Computed values

Formula & Symmetry & Case & Functional & Result \\
\hline
CaAg2P & Cm & - & DFT-PBEsol & average DOS within approximately ±0.2 eV of the Fermi level 0.436 states/eV per atom; mean magnitude of the group velocity on the Fermi surface 4.380 10⁵ m/s \\
YNiB2 & No. 38 & +1.5% [100] uniaxial strain & DFT-HSE06 & average DOS within approximately ±0.2 eV of the Fermi level 0.338 states/eV per atom; mean magnitude of the group velocity on the Fermi surface 4.068 10⁵ m/s; elastic strain energy 1.755 meV/atom; uniaxial stress (+ tensile, − compressive) 2.658 GPa \\
Ta4Nb3 & P6/mmm & -3.6% biaxial strain in the (0001) plane, other dimensions held & r2SCAN-L & average DOS within approximately ±0.2 eV of the Fermi level 0.811 states/eV per atom; elastic strain energy 70.65 meV/atom; average in-plane stress (σ_xx + σ_yy)/2 (tensile > 0) -18.30 GPa \\
NbW4Mo & No. 12 & at p = 6 GPa & v2-sregTM & average DOS within approximately ±0.2 eV of the Fermi level 0.392 states/eV per atom \\
Ti3MoSi2 & No. 65 & - & MS1 & average DOS within approximately ±0.2 eV of the Fermi level 0.801 states/eV per atom \\
AgBrCl & No. 11 & - & r2SCAN+D3(BJ) & average DOS within approximately ±0.2 eV of the Fermi level 0.724 states/eV per atom \\
LaV2Si2C & No. 123 & - & DFT (LDA) & average DOS within approximately ±0.2 eV of the Fermi level 0.588 states/eV per atom \\
CuInNO & No. 26 & - & DFT-r2SCAN & average DOS within approximately ±0.2 eV of the Fermi level 0.534 states/eV per atom \\
Si7C & No. 38 & strained +2.25% in shear between [100] and [001] & vdW-DF-cx & average DOS within approximately ±0.2 eV of the Fermi level 0.100 states/eV per atom; elastic strain energy 2.097 meV/atom; shear stress τ 1.670 GPa \\
ordered Al0.25In0.75P & No. 221 & - & MVS & average DOS within approximately ±0.2 eV of the Fermi level 0.442 states/eV per atom \\
ScBiS & No. 129 & - & PBEsol+SOC & average DOS within approximately ±0.2 eV of the Fermi level 0.165 states/eV per atom \\
NbRh5 & No. 65 & (001) biaxial strain, ε = -1.2% & r2SCAN+SOC & average DOS within approximately ±0.2 eV of the Fermi level 0.746 states/eV per atom; elastic strain energy 5.780 meV/atom; average in-plane stress (σ_xx + σ_yy)/2 (tensile > 0) -5.576 GPa \\